Simulation summary

triclinic Ag4Mo5O17 (No. 2), temperature: 100
functional: r²SCAN
τ_4ph⁻¹/τ_tot⁻¹ for heat-carrying modes (r2SCAN-BTE, T = 100 K): 8.2 %
MFP below which phonons contribute 50% of κ_lat at 100 K (r²SCAN, BTE): 14.8 nm

tetragonal Al2GeTe(211) slab (No. 122)
functional: r²SCAN
specific surface energy: 0.74 J m⁻²

rhombohedral magnesium hafnate (No. 161)
functional: HSE06
high-frequency relative permittivity: 3.67
lowest optical phonon frequency at Γ: 160 cm-1
highest Γ-point phonon frequency including LO–TO splitting: 767 cm-1

triclinic Li2Cu5Si4O14 (No. 2)
functional: r2SCAN+U
B_0: 84 GPa

orthorhombic Nd2Mg (No. 63)
functional: r2SCAN+rVV10
mass density: 5.53 g cm⁻³
energy above the lowest-energy combination of other phases: 3 meV atom⁻¹
D(E_F): 0.98 per eV per atom

cubic VFeCoGa (No. 216)
functional: Meep, on r2SCAN
wire-grid polarisation extinction ratio for 365 nm light: 33.5 dB
wire-grid polarizer transmittance at 365 nm: 68 %

rhombohedral Hf5C4N (No. 166)
functional: r²SCAN
volume per atom: 12.3 Å³/atom

rhombohedral Li6Mg(41-50) slab (No. 148)
functional: r²SCAN
specific surface energy: 0.58 J m⁻²